With rev-vdW-DF2, we obtain for PdICl [Pc] an energy of exfoliation of 19.0 meV/Å².
Calculations on CeVO₄ [I4₁/a] with r²SCAN yield a formation enthalpy of -3.2 eV per atom.
With r²SCAN+rVV10, we obtain for Ba2BiTaO6 [R-3] a formation enthalpy of -2.8 eV per atom.
With HSEsol, we obtain for AlSi4C4N [R3m] a magnetization M of 0.0 Bohr magnetons per atom.
With HSE06, we obtain for ZnRhF₇ [Imma] a computed band-gap energy of 2.1 eV.
With r²SCAN, we obtain for Lu2Pt2Al [Immm] a computed band-gap energy of 0.0 eV.
With r²SCAN, we obtain for Cr₂MoTe₆ [P3m1] a computed band-gap energy of 0.0 eV.
Calculations on Ba(OH)Cl·2H₂O [P4/nmm] with GGA-PBE yield a computed band-gap energy of 4.7 eV.
Calculations on MgCdMn₂O₄ [Cmmm] with PBE+U yield a largest atom-resolved magnetic moment of 4.28 Bohr magnetons, a magnetisation μ_0M of 0.00 T and a ferromagnetic stabilization energy relative to the lowest competing magnetic order of -38 meV per magnetic atom.
Calculations on CrO(SO4) [C2/c] with r²SCAN+U yield a largest atom-resolved magnetic moment of 1.81 Bohr magnetons, a magnetisation μ_0M of 0.29 T, a modulus of the electron spin polarization P(E_F) of 100 % and a ferromagnetic stabilization energy relative to the lowest competing magnetic order of 1 meV per magnetic atom.
With r²SCAN, we obtain for AgAs₂O₆ [C2/c] a largest atom-resolved magnetic moment of 0.48 Bohr magnetons, a magnetisation μ_0M of 0.00 T and a ferromagnetic stabilization energy relative to the lowest competing magnetic order of -30 meV per magnetic atom.
Calculations on Sm₂O(O₂)₂ [P4/mbm] with HSE06 (remark: 4f levels left out) yield a computed direct band gap of 2.14 eV.
With r²SCAN, we obtain for Ba₂EuNbO₆ [I4/m] (remark: the magnetic order is undecided) a magnetization M of 0.6 Bohr magnetons per atom.
With vdW-DF-cx, we obtain for Tl₃SeF [R3c] a ρ of 8.60 g/cm³.
Calculations on TiCl₃ [C2/m] with r²SCAN+U+rVV10 yield a formation enthalpy of -1.9 eV per atom. Experiment gives TiCl3 (phase not stated) a formation enthalpy of -172.3 kcal/mol, or -1.868 eV/atom (298 K, reduction equilibria).
Calculations on La₂GaGe₂ [Immm] with r²SCAN yield a ρ of 6.60 g/cm³, an E_hull (compound itself excluded from the hull) of 108 meV atom⁻¹, a cohesive energy (E_coh) of 4.47 eV per atom and a DOS at E_F of 0.66 per eV per atom.
With PBEsol+DMFT at 600 K, paramagnetic, we obtain for CdRuBr₆ [C2] (double counting: following, kelvin: 600) a DMFT band gap in the paramagnetic phase of 0.0 eV, a largest long-time local moment (z component, paramagnetic DMFT) of 1.7 Bohr magnetons and a largest equal-time local moment along one axis in DMFT of 2.10 Bohr magnetons.
Calculations on LiGeI₃ [Cm] with HSE06 yield a computed band-gap energy of 3.0 eV.
With GGA-PBE, we obtain for AgHgSBr [Pmma] a formation enthalpy of -0.3 eV per atom.
Calculations on double perovskite Ba₂YBiO₆ [Fm3̄m] with HSE06 yield a computed direct band gap of 3.94 eV.
With r²SCAN, we obtain for Tl₂AgAuS₂ [C2/c] a magnetization M of 0.0 Bohr magnetons per atom.
Calculations on PbHgF4 [I41/amd] with r²SCAN+rVV10 yield a magnetization M of 0.0 Bohr magnetons per atom.
With r²SCAN, we obtain for NaRu(PO₄)₂ [C2/m] a volume of 13 A^3/atom.
With r²SCAN+U, we obtain for NiSnO₂(OH)₂ [Fdd2] a largest atom-resolved magnetic moment of 1.72 Bohr magnetons, a magnetisation μ_0M of 0.00 T and a ferromagnetic stabilization energy relative to the lowest competing magnetic order of -6 meV per magnetic atom.
With r²SCAN+rVV10, we obtain for CuNb₂S₄ [P3m1] a ρ of 5.05 g/cm³, a cohesive energy (E_coh) of 5.39 eV per atom and a DOS at E_F of 0.36 per eV per atom.
Calculations on Rb2AgCuF6 [P4/mmm] with r²SCAN yield a formation enthalpy of -2.2 eV per atom.
Calculations on CsPb₂Br₅ [P4/mbm] with the RPA on formation and cohesion (on PBEsol's orbitals) yield an E_f (RPA) of -1.31 eV per atom and a RPA atomization energy per atom of 2.73 eV per atom.
Calculations on Al₃VO₆ [R3̄] with r²SCAN+U yield a bulk elastic modulus of 248 GPa.
Calculations on Mg₃Ni₂Al₂O₈ [C2/m] with GGA-PBEsol yield a largest atom-resolved magnetic moment of 1.26 Bohr magnetons, a magnetisation μ_0M of 0.00 T and a ferromagnetic stabilization energy relative to the lowest competing magnetic order of -252 meV per magnetic atom.
Calculations on CsBeAsO₄ [F4̄3m] with r²SCAN yield a r2SCAN electronic dielectric constant of 2.68.
Calculations on NaCa₂ScS₄ [Cmmm] with r²SCAN+rVV10 yield a volume of 21 A^3/atom.
Calculations on LiVF₃ [R3̄] with r²SCAN+rVV10 yield a ρ of 3.65 g/cm³ and a cohesive energy (E_coh) of 4.93 eV per atom.